| Compound | Space group | Case | Method | Remark | Result |
|---|---|---|---|---|---|
| sphalerite-type Al₀.₆₇Sc₀.₃₃N with Hf occupying 12.5% of the cation sublattice and compensating vacancies occupying 4.17% of it | - | σ = 0, single SQS configuration, Al₂₄Sc₁₆Hf₆N₄₈ | LDA | not checked against measurements | energy above the wurtzite phase 203.6 meV per formula unit |
| the gas-phase reaction GeH4 + HF → GeH3F + H2 | - | - | r²SCAN-D4//PBE0-D3(BJ) | not checked against measurements; a structure keeps a stray imaginary mode; the barrier from the reactants' complex may be much higher | HTS − ΣH(separated reactants) at 298 K, one step 144.5 kJ mol⁻¹ |
| wurtzite AlN with Ca on 16.7% of the cation sites and Hf on 16.7% of the cation sites | - | (0001) film at +2% biaxial strain, one quasi-random Al32Ca8Hf8N48 cell | r²SCAN+rVV10 | - | mean basal-plane Born effective charge of Al (⊥ c) 2.64 e; mean Z*zz of Al (z ∥ c) 2.77 e; mean basal-plane Born effective charge of Ca (⊥ c) 2.14 e; mean Z*zz of Ca (z ∥ c) 2.25 e; mean basal-plane Born effective charge of Hf (⊥ c) 3.48 e; mean Z*zz of Hf (z ∥ c) 3.96 e |
| reaction Mo(CH2CHCH2)Cp(CO)* → Mo(CH2CHCH2)(Cp)* + CO* on Mo(111) | - | - | harmonic transition-state theory on optB88-vdW//rev-vdW-DF2 | the same calculation in rev-vdW-DF2 missed its lab check on barriers; a lower minimum than the products' lies just after the saddle | log10(k_rev/s⁻¹) at 300 °C, per site at unit coverages 10.0 |
| gas-phase reaction PH2(OtBu) → PH2(OH) + Me2C=CH2 | - | - | transition-state theory on ωB97M(2)//PBE0-D3(BJ) | not checked against measurements | log10 of the first-order rate coefficient at the high-pressure limit, in s⁻¹, at 200 °C -10.9; log10 of the first-order rate coefficient at the high-pressure limit, in s⁻¹, at 300 °C -6.4; log10 of the first-order rate coefficient at the high-pressure limit, in s⁻¹, at 400 °C -3.3 |
| Ti₃Al (trititanium aluminide) | P6₃/mmc | titanium atoms randomly occupying aluminum lattice sites, concentration 25% on the aluminum sublattice, 6.2 per 100 sites overall | r²SCAN on PBEsol geometries | - | DOS at EF 0.56 states/(eV atom) |
| antiparallel bilayer of ZrSe2 with its upper layer shifted 5/12 of the cell's long diagonal from AbC CbA stacking | - | at +4% biaxial strain, sites lettered from the bottom, anions in capitals, AbC AcB is at 1/3 | r²SCAN+rVV10 | not checked against measurements | total energy relative to the AbC AcB stacking 8.08 meV per unit cell; interlayer distance between facing atomic planes 3.222 angstrom; potential step (top vacuum minus bottom vacuum) 21.4 mV |
| rutile TiO₂ with 2 Ti replaced by La and 1 oxygen vacancy in a supercell of 8 formula units | - | lowest-energy configuration found, (101) film coherently strained to MoO₂, space group P1 | r²SCAN+rVV10 | not checked against measurements; the rutile cell is probably only metastable; the rutile cell is partly reconstructed; for one orientation of the dopants | average length of the bonds to titanium 1.879 angstrom; shortest nearest-neighbour bond length at Ti sites 1.720 angstrom; effective coordination number (ECoN) of Ti 4.7; maximum displacement of titanium atoms from their ideal sites 0.79 angstrom; average length of the bonds to lanthanum 2.422 angstrom; shortest nearest-neighbour bond length at La sites 2.311 angstrom |